{"compound": "RbCu3O2", "space_group": "P-3m1", "method": "HSE", "calculated band gap [eV]": 2.75}
{"compound": "LiIrS2", "space_group": "P-3m1", "method": "HSE", "formation energy [eV/atom]": -0.93}
{"compound": "KAgF4 (potassium tetrafluoroargentate)", "space_group": "C2/m", "method": "HSE", "calculated least direct gap [eV]": 4.10}
{"compound": "InTeI", "space_group": "P2_1/c", "method": "HSE", "calculated least direct gap [eV]": 2.31}